crystal	space group	case	lab value	functional	remark	surface energy per unit area [J m-2]
In4AlP3Sb2	R3m	(11-20) face, 8.6 Å thin film	-	r²SCAN	doubtful: it includes the strain energy of another functional's geometry	0.6
FeNiB2	Amm2	(010) surface, 7.0 Å film	-	BLYP	doubtful: it includes the strain energy of another functional's geometry	2.2
WIrO4	Cmmm	(010) surface, 9.9 Å film	-	LDA	-	1.3
Pb5Se3Te2	C2/m	(100) face, 12.7 Å thin film	-	rSCAN	doubtful: it includes the strain energy of another functional's geometry	0.3
calcium hexaboride	Pm-3m	(110) face, 11.7 Å thin film	-	PBE	-	3.0
V2FePd	P4/mmm	(110) surface, 7.6 Å film	-	PET-OMat-S (machine-learned potential)	-	2.3
barium zinc oxysulfide	Cmcm	(100) face, 3.9 Å thin film	-	SevenNet-l3i5 (machine-learned potential)	-	0.4
NiZnGa2	P-3m1	(10-10) face, 6.7 Å thin film	-	PBEsol	-	1.0
monoclinic silver(I) carbonate	-	(001) face, 4.9 Å thin film	-	LDA	doubtful: it includes the strain energy of another functional's geometry	0.7
In3P2As	I4/mmm	(100) face, 3.9 Å thin film	-	LDA	doubtful: it includes the strain energy of another functional's geometry	0.6
rock-salt zirconium mononitride	-	(001) face, 13.8 Å thin film	-	r²SCAN	doubtful: it includes the strain energy of another functional's geometry	1.5
Ti2CN	C2/m	(010) face, 7.5 Å thin film	-	PET-OMat-S (machine-learned potential)	-	3.0
TaNbRu2	P4/mmm	(110) face, 8.7 Å thin film	-	MACE-MPA-0 (machine-learned potential)	-	2.2
palladium ditelluride	Pa-3	(001) face, 13.1 Å thin film	-	PBEsol	-	0.4
NbWCN	P3m1	(11-20) surface, 4.4 Å film	-	PET-OMat-S (machine-learned potential)	-	3.0
zinc-blende gallium(III) phosphide	-	(110) face, 9.7 Å thin film	surface energy = 0.94 J/m² ((110) face, fracture energy, fracture experiments)	PBEsol	-	0.9